Calculated properties

formula	space group	system	functional	remark	electron effective mass [electron masses]
orthorhombic ordered Cd₀.₆Zn₀.₄S₀.₄Te₀.₆	#44	-	LDA	-	0.06
monoclinic CsNaZnS₂	#15	-	PBEsol	-	0.25
orthorhombic Te₂SeO₇	#31	-	r2SCAN+D3(BJ)	-	1.22
monoclinic As₂S₂Se	#14	2D form, 1L	r2SCAN+D3(BJ)	-	0.74
monoclinic Cu₂ZrS₃	#12	-	r2SCAN	-	0.82
rhombohedral InSbO₃	#160	-	r2SCAN	-	0.47
monoclinic SnPtO₄	#12	2D form, 2 layers thick	HSE06+D3	-	0.62
tetragonal Ba₂Sr₂SO₃	#139	-	LDA (VWN)	-	0.47
orthorhombic BeHgS₂	#31	-	r2SCAN	-	0.24
monoclinic LiTlCl₄	#12	2D form, 1L	HSE06+D3	-	0.60
La4PAs3	Cmmm	-	MGGAC	doubtful: the gap is so narrow that the bands may be inverted	0.18
monoclinic SnGeO₃	#14	2D form, 2 layers thick	HSEsol+SOC	-	0.63